Calculated properties

Al2CuIrRu2 (F222, no. 22); r2SCAN+SOC; formation energy per atom: -0.13 eV atom⁻¹
ordered Cd0.25Hg0.75Se (I-42m, no. 121); GGA-PBEsol; formation energy per atom: -0.30 eV atom⁻¹
MgRhZn (Imma, no. 74); MACE-MPA-0 (machine-learned potential); formation energy per atom: -0.43 eV atom⁻¹
Al2SiZr (Cmcm, no. 63); AM05; formation energy per atom: -0.48 eV atom⁻¹
Ga2AlAs3 (Cmc21); GGA-PBEsol; formation energy per atom: -0.35 eV atom⁻¹
AsBaSb (P3m1, no. 156); SevenNet-l3i5 (machine-learned potential) (remark: doubtful); formation energy per atom: -0.68 eV atom⁻¹
Sn3Si7 (Imm2); r²SCAN; formation energy per atom: 0.14 eV atom⁻¹
As4BeCdSi2 (I-4, no. 82); HSE; formation energy per atom: -0.21 eV atom⁻¹
Bi2Te3 (Pnma, no. 62); HSE06+D3(BJ); formation energy per atom: -0.21 eV atom⁻¹ [measured: Bi2Te3 (R-3m): formation enthalpy -77.4 kJ/mol (298 K)]
Br6PtSe2 (P-1, no. 2); optB86b-vdW; formation energy per atom: -0.43 eV atom⁻¹
Li4NBr (R-3m); LDA; formation energy per atom: -0.97 eV atom⁻¹
B2 RuV (Pm-3m, no. 221); LAK; formation energy per atom: -0.33 eV atom⁻¹
Ba2O6SrW (I4/m, no. 87); GGA-PBEsol; formation energy per atom: -2.85 eV atom⁻¹
Ag2BInS4 (I-4, no. 82); PET-MAD-S 1.6 (machine-learned potential); formation energy per atom: -0.49 eV atom⁻¹
K2TlPBr6 (R-3); optPBE-vdW; formation energy per atom: -1.21 eV atom⁻¹
Ag2HgS2Se2Sn (Fmm2, no. 42); SCAN (remark: doubtful: it includes the strain energy of another functional's geometry); formation energy per atom: -0.25 eV atom⁻¹
GaRhZr4 (I422, no. 97); r2SCAN+SOC; formation energy per atom: -0.56 eV atom⁻¹
InN2Y (I41/amd, no. 141); r2SCAN+rVV10 (remark: doubtful: it includes the strain energy of another functional's geometry); formation energy per atom: -1.06 eV atom⁻¹
CaLiPb (I4/mmm); OFR2; formation energy per atom: -0.44 eV atom⁻¹
HfTi2GeO8 (C2/m); TPSS (remark: doubtful: it includes the strain energy of another functional's geometry); formation energy per atom: -2.80 eV atom⁻¹
Ba2GeLi3 (R-3m, no. 166); PET-MAD-S 1.6 (machine-learned potential) (remark: doubtful: it relaxed to a cell whose proportions differ from the given one's by over 8%); formation energy per atom: -0.19 eV atom⁻¹
Ru2SbTi (P4/mmm, no. 123); r²SCAN; formation energy per atom: -0.42 eV atom⁻¹
ordered SnS0.75Se0.25 (Pmmm, no. 47); GGA-PBEsol; formation energy per atom: -0.46 eV atom⁻¹
La3N2S (P-3m1, no. 164); MACE-MPA-0 (machine-learned potential); formation energy per atom: -1.67 eV atom⁻¹